DFT results

Ba₆AuScAl₂Ta₂O₁₈ (space group Immm, orthorhombic) by r2SCAN -> density 7.47 g/cm3, energy relative to competing phases 51 meV atom⁻¹, E_coh 6.08 eV atom⁻¹
Ta₂N (space group I4₁/amd, tetragonal), NM calculation by r2SCAN -> density 15.83 g/cm3, E_coh 7.84 eV atom⁻¹, density of states at the Fermi level 0.363 per eV per atom; vs experiment: Ta2N (P63/mmc): cohesive energy = 7.98 eV per atom (atomization enthalpy at 298 K, thermochemical cycle); Ta2N (hexagonal): density = 15.86 g/cm³
MgTe (space group P4₂/mmc, tetragonal) by r2SCAN+rVV10 -> density 3.67 g/cm3, E_coh 2.79 eV atom⁻¹; vs experiment: MgTe (phase not stated): cohesive energy = 2.86 eV per atom (heats of formation); MgTe (wurtzite, P63mc): density = 3.85 g/cm³
Ca₂TaTe₄ (space group Immm, orthorhombic) by r2SCAN -> density 5.93 g/cm3, energy relative to competing phases 301 meV atom⁻¹, E_coh 4.01 eV atom⁻¹
SnGeC (space group P1̄, triclinic) by r2SCAN -> density 5.06 g/cm3, energy relative to competing phases 48 meV atom⁻¹, E_coh 4.87 eV atom⁻¹, density of states at the Fermi level 0.02 per eV per atom
Mn7Sn (space group Amm2) by r2SCAN -> density 6.59 g/cm3, energy relative to competing phases 28 meV atom⁻¹, E_coh 3.23 eV atom⁻¹, density of states at the Fermi level 0.52 per eV per atom
LuFe2Ge2 (space group I4/mmm) by r2SCAN -> density 8.89 g/cm3, energy relative to competing phases -21 meV atom⁻¹, E_coh 4.70 eV atom⁻¹, density of states at the Fermi level 0.32 per eV per atom
CoNi₂Be₃ (space group P3̄m1, trigonal) by r2SCAN -> density 6.57 g/cm3, energy relative to competing phases 0 meV atom⁻¹, E_coh 4.64 eV atom⁻¹, density of states at the Fermi level 0.25 per eV per atom
Na2RuO4 (space group Fddd) by r2SCAN -> density 3.42 g/cm3, energy relative to competing phases 63 meV atom⁻¹, E_coh 4.24 eV atom⁻¹
Ni₄Bi₂S (space group P2₁, monoclinic) by r2SCAN+rVV10 -> density 10.01 g/cm3, E_coh 4.01 eV atom⁻¹, density of states at the Fermi level 0.561 per eV per atom
SrTaSO₇ (space group P1̄, triclinic) by r2SCAN -> density 5.07 g/cm3, energy relative to competing phases 48 meV atom⁻¹, E_coh 5.75 eV atom⁻¹
Li2WS4 (space group I-42m) by r2SCAN+D4 -> density 3.13 g/cm3
HfSbPS6 (space group P-1) by r2SCAN+rVV10 -> density 3.74 g/cm3, E_coh 4.25 eV atom⁻¹
Sr₃LaWN₅ (space group P2₁/m, monoclinic) by r2SCAN -> density 5.70 g/cm3, energy relative to competing phases 244 meV atom⁻¹, E_coh 5.13 eV atom⁻¹
NaAcAlNbO₆ (space group R3, rhombohedral) by r2SCAN -> density 6.56 g/cm3, energy relative to competing phases 25 meV atom⁻¹, E_coh 6.32 eV atom⁻¹
W4CrCo6Si (space group R-3m) by PBEsol -> density 13.71 g/cm3, energy relative to competing phases 1 meV atom⁻¹, density of states at the Fermi level 0.81 per eV per atom